First-principles data

Cr₃MnNa₃O₈ (R3̄m) by r²SCAN+U → heat of formation -2.22 eV per atom
Cs₂DyS₄Tb (P3̄m1) by r²SCAN+rVV10 → heat of formation -2.18 eV per atom
C₅H₉Cl₂N₃ (P2₁/c) by r²SCAN+rVV10 → heat of formation -0.25 eV per atom
Ti5TaAl4 (P4/mmm) by r²SCAN → heat of formation -0.30 eV per atom
Al₂Hf₃Pd₃ (P6₃/mcm) by r²SCAN → heat of formation -0.74 eV per atom
Ge₄Sr₃Zn₄ (Immm) by r²SCAN → heat of formation -0.47 eV per atom
AgLaSi₂ (P2₁/m) by r²SCAN → heat of formation -0.50 eV per atom
MgPd5Ga2 (I4/mmm) by r²SCAN → heat of formation -0.60 eV per atom
HfNa₂S₆U₂ (C2/m) by r²SCAN → heat of formation -1.76 eV per atom
CoMoTiV (F4̄3m) by r²SCAN → heat of formation -0.17 eV per atom
Au₄Ge₂Y (Cmmm) by r²SCAN → heat of formation -0.36 eV per atom
Mo₄PdTi₅ (P4/mmm) by r²SCAN → heat of formation -0.17 eV per atom
In₄Sc₅Y (P4/mmm) by r²SCAN → heat of formation -0.42 eV per atom
LiCoPdF6 (P42nm) by r²SCAN+U → heat of formation -2.16 eV per atom
Ca₂Pd₃Sn₄ (Cmce) by r²SCAN → heat of formation -0.66 eV per atom
GeIrSc (P4/nmm) by r²SCAN → heat of formation -0.91 eV per atom
HNSr₂ (Fd3̄m) by r²SCAN → heat of formation -0.76 eV per atom
Ag₆BaSn₂ (P4/mmm) by r²SCAN → heat of formation -0.21 eV per atom
NaLi2LaAs2 (P-3m1) by r²SCAN → heat of formation -1.13 eV per atom
Al₂IrMn₂RhTi₂ (P4̄m2) by r²SCAN → heat of formation -0.70 eV per atom
Cr₂LiO₆Ti (P1) by r²SCAN+U → heat of formation -2.52 eV per atom
FS₂TlZr (P2₁/m) by r²SCAN → heat of formation -1.97 eV per atom
Nd₂Ni₇P₄ (Pmn2₁) by r²SCAN → heat of formation -0.89 eV per atom
Nb5Pd4Pt (P4/mmm) by r²SCAN → heat of formation -0.38 eV per atom
Ta3Br7 (Cmce) by r²SCAN+rVV10 → heat of formation -1.02 eV per atom
CaMnO₈S₂ (P3̄m1) by r²SCAN+U → heat of formation -2.12 eV per atom
AuPd₃Sn₂ (P3̄m1) by r²SCAN → heat of formation -0.39 eV per atom
BaPt₂Sn (Pnma) by r²SCAN → heat of formation -0.84 eV per atom
SrMg2(PO4)2 (P-3) by r²SCAN → heat of formation -2.93 eV per atom
Au₄Ge₂La₃ (C2/m) by r²SCAN → heat of formation -0.94 eV per atom
F₉Li₂PuRb₃ (P3̄m1) by r²SCAN → heat of formation -3.31 eV per atom
Ni₂Rh₂Zn₃ (C2/m) by r²SCAN → heat of formation -0.23 eV per atom